the gas-phase dissociative electron attachment e⁻ + Ge(O)Me2 → Ge(O)Me + CH3⁻ by B2GP-PLYP-D3(BJ)//ωB97X-D3(BJ) (remark: not checked against measurements) -> thermodynamic threshold energy at 0 K 2.94 eV
gas-phase electron-impact dissociative ionization e + GeH2FCl → GeH2Cl⁺ + F + 2e by B2GP-PLYP-D3(BJ)//ωB97X-D3(BJ) (remark: not checked against measurements) -> thermodynamic threshold energy at 0 K 13.32 eV
gas-phase dissociative electron attachment e⁻ + MoO2(NMe2) → MoO2⁻ + NMe2 by r²SCAN-D4//ωB97X-D3(BJ) (remark: not checked against measurements) -> thermodynamic threshold energy at 0 K 1.81 eV
SCl2 + Cl⁻ channel of DEA to gaseous SCl3 by r²SCAN-D4//ωB97X-D3(BJ) (remark: not checked against measurements) -> thermodynamic threshold energy at 0 K -2.40 eV